Simulation summary

## lutetium bromide Lu<sub>2</sub>Br<sub>5</sub> in P2<sub>1</sub>/m, -3% uniaxial deformation along [010]
HSE06+D3(BJ) results
strain energy E<sub>s</sub>: 5.078 meV atom⁻¹
uniaxial tensile stress (negative in compression): -2.106 GPa

## CoGe<sub>2</sub> (cobalt digermanide) in C2/m
DFT-PBEsol results
density of states within about 0.2 eV of the Fermi energy: 0.471 states/eV per atom

## Co<sub>3</sub>Ru<sub>2</sub> intermetallic in P4/mmm
vdW-DF-cx results
net magnetic moment μ: 0.56 μ_B/atom

## Ti8V in I4/mmm
DFT-PBEsol results
cell volume per atom: 16.1 Å³ per atom

## SrPbZn2O2S2 in P3m1, -2.4% uniaxial strain along [11-20]
r²SCAN+rVV10 results
median of the energy distribution of optical transitions: 6.261 eV
strain energy E<sub>s</sub>: 3.055 meV atom⁻¹
uniaxial tensile stress (negative in compression): -2.076 GPa

## SrAsH in R3m, -1.5% isotropic strain within the (0001) plane
DFT-HSE06 results
cell volume per atom: 21.9 Å³ per atom

## silver mercury aluminum oxide AgHgAl<sub>2</sub>O<sub>4</sub> in P-6m2, in the AgAuAl<sub>2</sub>O<sub>4</sub> lattice
N12 results
density of states within about 0.2 eV of the Fermi energy: 0.346 states/eV per atom

## copper gold bismuth telluride CuAuBi<sub>2</sub>Te<sub>6</sub> in Cm, +1.6% uniaxial deformation along [001]
HISS+SOC results
remark: doubtful: the gap is so narrow that the bands may be crossed or inverted
computed bandgap energy: 0.13 eV